{"formula": "the gas-phase abstraction WF5 + H → WF4 + HF", "xc": "ωB97X-D3(BJ)", "reaction entropy at 298 K and 1 bar [J/(mol K)]": 17.1, "zero-point contribution to the reaction enthalpy [kJ/mol]": 19.4}
{"formula": "gas-phase ligand exchange CoCp2 + AlCl3 → CoCpCl + AlCpCl2", "xc": "ωB97X-D3(BJ)", "reaction entropy at 298 K and 1 bar [J/(mol K)]": 43.3, "zero-point contribution to the reaction enthalpy [kJ/mol]": 0.9}
{"formula": "the gas-phase abstraction IrF6 + CH3 → IrF5 + CH3F", "xc": "ωB97X-D3(BJ)", "remark": "a ground state's spin is unsure", "reaction entropy at 298 K and 1 bar [J/(mol K)]": 41.5, "zero-point contribution to the reaction enthalpy [kJ/mol]": 15.6}
{"formula": "the gas-phase ligand exchange MoO2Br2 + BCl3 → MoO2BrCl + BBrCl2", "xc": "ωB97X-D3(BJ)", "reaction entropy at 298 K and 1 bar [J/(mol K)]": 16.3, "zero-point contribution to the reaction enthalpy [kJ/mol]": -0.3}
{"formula": "gas-phase reaction Mo(cyclo[CH2CHCHCHCHCHCH])(CO)2 + C6H5OH → MoH(cyclo[CH2CHCHCHCHCHCH])(OC6H5)(CO)2", "case": "second reactant: a molecular model of a phenolic hydroxyl; surface modeled: an oxidised carbon mask, or a resist", "xc": "ωB97X-D3(BJ)", "remark": "a species has a lower, rearranged form", "reaction entropy at 298 K and 1 bar [J/(mol K)]": -190.6, "zero-point contribution to the reaction enthalpy [kJ/mol]": -4.5}
{"formula": "gas-phase protolysis Ir(acac)(cod) + CH3OH → Ir(CH3O)(cod) + Hacac", "case": "Hacac: acetylacetone (enol), acac: acetylacetonate, cod: 1,5-cyclooctadiene", "xc": "ωB97X-D3(BJ)", "reaction entropy at 298 K and 1 bar [J/(mol K)]": 34.8, "zero-point contribution to the reaction enthalpy [kJ/mol]": -1.5}
{"formula": "gas-phase reaction MoO2Br2 + SiH(OSiH3)3 → MoH(O)(OSi(OSiH3)3)Br2", "case": "second reactant: a molecular model of a hydride; surface modeled: silica", "xc": "ωB97X-D3(BJ)", "reaction entropy at 298 K and 1 bar [J/(mol K)]": -193.0, "zero-point contribution to the reaction enthalpy [kJ/mol]": 5.1}
{"formula": "vapor-phase conversion of TiF4 and Al(CH3)3 into Ti(CH3)F3 and Al(CH3)2F by exchange of ligands", "xc": "ωB97X-D3(BJ)", "reaction entropy at 298 K and 1 bar [J/(mol K)]": 23.2, "zero-point contribution to the reaction enthalpy [kJ/mol]": -0.5}